Calculated properties

With LC-ωPBE-D3(BJ)/SMD//B3LYP-D4, we obtain for the aqueous cleavage of the Si-C bond of Si(OH)3-C6H5 (a cluster model of a low-k film, as made or after a plasma) by HF2⁻ (3 further explicit waters, etchant at 1 mol/L, associative path) (remark: this method missed its lab check) a free energy of activation ΔG_act (25 °C, max. rise from reactants or any prior minimum) of 127.2 kJ mol⁻¹ and a log10(k_Eyring/s⁻¹) per bond at 25 °C with 1 mol/L etchant of -9.5.
Calculations on aqueous Si-N scission with the HF/H3O⁺ pair as the etchant (SiF3-NHSi(CH3)3 cluster for SiCN) (associative alternative to the most favorable pathway found, 1 M etchant as a preformed complex, 3 added explicit waters) with r²SCAN-D4/SMD//B3LYP-D4 (remark: this method missed its lab check; rough, as a constrained structure stands in for a saddle; ωB97M-V's Si-N barriers are far below those from measured etch rates) yield a free energy of activation ΔG_act (25 °C, max. rise from reactants or any prior minimum) of 80.2 kJ mol⁻¹.
Calculations on H3PO4-induced scission of the Si–O linkage of Si(OH)3-OH in the aqueous phase (1 M etchant, no further explicit water, associative path) with DLPNO-CCSD(T)/CBS//B3LYP-D4 plus ωB97M-V/SMD solvation (remark: this method missed its lab check) yield a free energy of activation ΔG_act (25 °C, max. rise from reactants or any prior minimum) of 65.1 kJ mol⁻¹ and a log10(k_Eyring/s⁻¹) per bond at 25 °C with 1 mol/L etchant of 1.4.
Calculations on the aqueous cleavage of the Si-Si bond of SiH(SiH3)2-SiH3 (a cluster model of silicon) by water (6 further explicit waters, in pure water, an alternative to the lowest path found, associative path) with LC-ωPBE-D3(BJ)/SMD//B3LYP-D4 (remark: this method missed its lab check) yield a free energy of activation ΔG_act (25 °C, max. rise from reactants or any prior minimum) of 151.1 kJ mol⁻¹.
Calculations on F⁻ etching of the B–N bond of B(NH2)2–NHB(NH2)2 in water, a cluster representation of boron nitride (extra explicit waters: 3, etchant: 1 M, mechanism: associative) with ωB97M-V/SMD//B3LYP-D4 (remark: this method missed its lab check) yield a free energy of activation ΔG_act (25 °C, max. rise from reactants or any prior minimum) of 120.1 kJ mol⁻¹, a log10(k_Eyring/s⁻¹) per bond at 25 °C with 1 mol/L etchant of -8.2 and a dilute-limit log k at 25 °C (k = second-order Eyring rate constant per bond in M⁻¹ s⁻¹) of -8.2.
With r²SCAN-D4/SMD//B3LYP-D4, we obtain for the Si-Cl cleavage reaction between the HF2⁻ anion and halogen-etched silicon in aqueous media (cluster model: SiH(SiH3)2-Cl) (extra explicit waters: 3, etchant: 1 M, mechanism: associative) (remark: this method missed its lab check; rough, as its top isn't a saddle) a free energy of activation ΔG_act (25 °C, max. rise from reactants or any prior minimum) of 26.9 kJ mol⁻¹ and a log10(k_Eyring/s⁻¹) per bond at 25 °C with 1 mol/L etchant of 8.1.
With PBE0-D3(BJ)/SMD//B3LYP-D4, we obtain for Al–N bond cleavage in Al(OH)F(H2O)-NHAl(OH)2(H2O) (a cluster model of AlN) by H3PO4 in aqueous solution (with 3 extra explicit water molecules and 1 M etchant, route where the new group first attaches to the metal) (remark: this method missed its lab check; rough, as its top isn't a saddle; the metal has fewer neighbors than in many solids, so may react far more easily than its film; the metal may hold too few waters; ωB97M-V's barriers on metals are below measured ones; forms with a further bridge, which can be much lower, were left out) a free energy of activation ΔG_act (25 °C, max. rise from reactants or any prior minimum) of 61.7 kJ mol⁻¹ and a log10(k_Eyring/s⁻¹) per bond at 25 °C with 1 mol/L etchant of 2.0.
Calculations on the aqueous-phase water attack that cleaves the Si-O bond of a low-k carbon-doped oxide model (the Si(CH3)(OH)2-OSiH3 cluster) (1 further explicit water, in pure water, an alternative to the lowest path found, associative path) with LC-ωPBE-D3(BJ)/SMD//B3LYP-D4 (remark: this method missed its lab check) yield a free energy of activation ΔG_act (25 °C, max. rise from reactants or any prior minimum) of 129.0 kJ mol⁻¹.